Calculated properties

Task: estimate the r²SCAN result for WMo5 [C2/m].
Answer: ε″ (interband, 3 eV) 24 and ε″ (interband, 5 eV) 24